Calculated properties

r2SCAN+U run on orthorhombic LaNiB3O7 (space group Cmme, orthorhombic) finished: net magnetic moment = 0.00 μB/atom
r2SCAN run on MgCo2Mn2O8 (space group Imm2) (remark: the magnetic order is undecided) finished: net magnetic moment = 0.46 μB/atom
r2SCAN run on orthorhombic Cd3SeS2 (space group Imm2, orthorhombic) finished: net magnetic moment = 0.00 μB/atom
r2SCAN run on orthorhombic La2PtO4 (space group Cmce, orthorhombic) finished: net magnetic moment = 0.00 μB/atom
r2SCAN run on Sc2Mg2Zr (space group I4/mmm) finished: net magnetic moment = 0.00 μB/atom
r2SCAN run on gersdorffite-P213 (nickel arsenic sulfide) (remark: the magnetic order is undecided) finished: net magnetic moment = 0.11 μB/atom
r2SCAN run on cubic Sc6IrZnO (space group F-43m, cubic) finished: net magnetic moment = 0.10 μB/atom
r2SCAN run on rhombohedral Na2Sr2Ag15 (space group R-3m, rhombohedral) finished: net magnetic moment = 0.00 μB/atom
r2SCAN run on tetragonal LiNi4Zn8 (space group I4/mmm, tetragonal) finished: net magnetic moment = 0.00 μB/atom
r2SCAN run on skutterudite Sn3Ir2Te3 (space group R-3, rhombohedral) finished: net magnetic moment = 0.00 μB/atom
r2SCAN run on monoclinic Th5Pd2 (space group C2/c, monoclinic) finished: net magnetic moment = 0.00 μB/atom
r2SCAN run on tetragonal Fe2Co4GaSi (space group P4/mmm, tetragonal) finished: net magnetic moment = 1.38 μB/atom
r2SCAN run on Ca9Ge3O2 (space group P-3m1) finished: net magnetic moment = 0.00 μB/atom
HSE06+D3 run on tetragonal AgCuCdSiTe4 (space group I-4, tetragonal) finished: net magnetic moment = 0.00 μB/atom
PBEsol run on Cr2GaC MAX phase (space group P63/mmc) (remark: the magnetic order is undecided) finished: net magnetic moment = 0.00 μB/atom
r2SCAN run on monoclinic KCO2N5 (space group P21/c, monoclinic) finished: net magnetic moment = 0.00 μB/atom
r2SCAN+rVV10 run on orthorhombic Rb2Zn3SiP4 (space group Ibam, orthorhombic) finished: net magnetic moment = 0.00 μB/atom
r2SCAN run on CsFe2As2 (space group I4/mmm) finished: net magnetic moment = 0.00 μB/atom
r2SCAN+rVV10 run on rhombohedral Na5Sn2 (space group R-3m, rhombohedral) finished: net magnetic moment = 0.00 μB/atom
r2SCAN run on CaCN2 (space group R-3m) finished: net magnetic moment = 0.00 μB/atom
r2SCAN run on LaNi4Cu (space group P-6m2) finished: net magnetic moment = 0.17 μB/atom
r2SCAN run on monoclinic Ba2SrZn2P4 (space group C2/m, monoclinic) finished: net magnetic moment = 0.00 μB/atom
vdW-DF-cx run on tetragonal Nb3S2 (space group I4/mmm, tetragonal) finished: net magnetic moment = 0.00 μB/atom
r2SCAN run on orthorhombic PaSc2Fe (space group Cmcm, orthorhombic) finished: net magnetic moment = 0.00 μB/atom